Calculated properties

formula & space group & system & measured & functional & result \\
\hline
In2GaAlO6 & P-6m2 & - & - & DFT (r2SCAN) & D$_{calc}$ 6.27 g/cm³; E$_{compound}$ − E$_{competing}$ phases 19 meV atom⁻¹; energy of cohesion 5.08 eV per atom \\
PbHg2Sc3Hf3N5 & R3m & - & - & DFT (PBEsol) & D$_{calc}$ 10.84 g/cm³; E$_{compound}$ − E$_{competing}$ phases 65 meV atom⁻¹; DOS at the Fermi level 0.49 per eV per atom \\
Zr$_2$Sc$_2$SrSb$_2$S & I4/mmm, #139 & - & - & DFT (r2SCAN) & D$_{calc}$ 5.47 g/cm³; E$_{compound}$ − E$_{competing}$ phases 39 meV atom⁻¹; energy of cohesion 4.87 eV per atom; DOS at the Fermi level 0.69 per eV per atom \\
BaGeO$_3$ & P2$_1$, #4 & - & BaGeO3 (hexagonal): density = 4.73 g/cm³ & DFT (r2SCAN) & D$_{calc}$ 4.85 g/cm³; E$_{compound}$ − E$_{competing}$ phases 20 meV atom⁻¹; energy of cohesion 5.37 eV per atom \\
Ti$_8$InSi$_{15}$O$_{47}$F & P1, #1 & - & - & r²SCANh & D$_{calc}$ 3.33 g/cm³ \\
NaB$_6$ & P6/mmm, #191 & - & NaB6 (phase not stated): density = 2.12 g/cm³ (300 K, pycnometric) & DFT (r2SCAN) & D$_{calc}$ 1.79 g/cm³; E$_{compound}$ − E$_{competing}$ phases 188 meV atom⁻¹; DOS at the Fermi level 0.28 per eV per atom \\
Ti8Mo9Al47 & Pmmm & - & - & DFT (r2SCAN) & D$_{calc}$ 4.30 g/cm³; E$_{compound}$ − E$_{competing}$ phases 28 meV atom⁻¹; energy of cohesion 4.39 eV per atom; DOS at the Fermi level 0.33 per eV per atom \\
TiRu3Al2 & P-3m1 & - & - & DFT (r2SCAN) & D$_{calc}$ 8.22 g/cm³; E$_{compound}$ − E$_{competing}$ phases -8 meV atom⁻¹; energy of cohesion 5.93 eV per atom; DOS at the Fermi level 0.55 per eV per atom \\
Mo$_3$WN$_4$ & P6$_3$mc, #186 & spin-paired calculation & - & DFT (r2SCAN) & D$_{calc}$ 10.89 g/cm³; energy of cohesion 5.96 eV per atom; DOS at the Fermi level 0.313 per eV per atom \\
Ni$_2$SeS & R3m, #160 & - & - & DFT (r2SCAN) & D$_{calc}$ 6.32 g/cm³; E$_{compound}$ − E$_{competing}$ phases 32 meV atom⁻¹; energy of cohesion 4.07 eV per atom; DOS at the Fermi level 0.34 per eV per atom \\
TiLi$_4$O$_4$ & Cmcm, #63 & - & - & r²SCAN+rVV10 & D$_{calc}$ 2.64 g/cm³; E$_{compound}$ − E$_{competing}$ phases 4 meV atom⁻¹; energy of cohesion 5.14 eV per atom \\
Sc$_4$Y$_7$SbN$_{12}$ & P3m1, #156 & - & - & r²SCANh & D$_{calc}$ 5.56 g/cm³; E$_{compound}$ − E$_{competing}$ phases 141 meV atom⁻¹ \\
Sn$_2$IrGe & Cmce, #64 & - & - & DFT (r2SCAN) & D$_{calc}$ 10.31 g/cm³; E$_{compound}$ − E$_{competing}$ phases 99 meV atom⁻¹; energy of cohesion 4.51 eV per atom; DOS at the Fermi level 0.26 per eV per atom \\
PbCa$_7$Se$_6$S$_2$ & P4/mmm, #123 & - & - & r²SCAN+rVV10 & D$_{calc}$ 4.17 g/cm³; E$_{compound}$ − E$_{competing}$ phases 24 meV atom⁻¹; energy of cohesion 4.70 eV per atom \\
In$_{16}$PtSb$_{15}$ & I$\bar{4}$m2, #119 & - & - & DFT (r2SCAN) & D$_{calc}$ 5.78 g/cm³; E$_{compound}$ − E$_{competing}$ phases 70 meV atom⁻¹; energy of cohesion 2.78 eV per atom; DOS at the Fermi level 0.15 per eV per atom \\
BiNiLi & Pnma, #62 & - & - & r²SCAN+rVV10 & D$_{calc}$ 8.35 g/cm³; E$_{compound}$ − E$_{competing}$ phases 107 meV atom⁻¹; energy of cohesion 3.20 eV per atom; DOS at the Fermi level 0.46 per eV per atom \\
beta-WSi$_2$ & - & - & density = 10.12 g/cm³ (CrSi2 type (C40), X-ray density) & DFT (r2SCAN) & D$_{calc}$ 9.96 g/cm³; E$_{compound}$ − E$_{competing}$ phases 72 meV atom⁻¹; energy of cohesion 6.01 eV per atom \\
Ti8Hg6N5 & P-3m1 & - & - & DFT (r2SCAN) & D$_{calc}$ 9.87 g/cm³; E$_{compound}$ − E$_{competing}$ phases 32 meV atom⁻¹; energy of cohesion 4.48 eV per atom; DOS at the Fermi level 0.50 per eV per atom \\
CuP$_2$O$_6$ & C2/c, #15 & - & - & DFT (r2SCAN) & D$_{calc}$ 3.34 g/cm³; E$_{compound}$ − E$_{competing}$ phases 32 meV atom⁻¹; energy of cohesion 5.02 eV per atom \\
Os$_2$GeSi & P2$_1$, #4 & - & - & DFT (r2SCAN) & D$_{calc}$ 14.15 g/cm³; E$_{compound}$ − E$_{competing}$ phases 98 meV atom⁻¹; energy of cohesion 6.31 eV per atom \\
Hf$_6$BaN$_9$ & R$\bar{3}$, #148 & - & - & DFT (r2SCAN) & D$_{calc}$ 8.81 g/cm³; energy of cohesion 6.90 eV per atom; DOS at the Fermi level 0.361 per eV per atom \\
Sn$_3$GeP$_4$O$_{16}$ & P2$_1$, #4 & - & - & DFT (r2SCAN) & D$_{calc}$ 4.21 g/cm³; E$_{compound}$ − E$_{competing}$ phases 8 meV atom⁻¹; energy of cohesion 5.13 eV per atom \\
NbSe$_2$ & P$\bar{6}$2c, #190 & spin-paired calculation & NbSe2 (2H, P63/mmc): density = 6.3 g/cm³ & r²SCAN+rVV10 & D$_{calc}$ 6.04 g/cm³; energy of cohesion 5.04 eV per atom; DOS at the Fermi level 0.697 per eV per atom \\
LaMgSiO4F & C2/c & - & - & DFT (r2SCAN) & D$_{calc}$ 4.68 g/cm³; energy of cohesion 6.33 eV per atom \\